Simulation summary

Mg2Rh3Sb [P-3m1]; r2SCAN meta-GGA; average volume per atom: 15.2 Å³/atom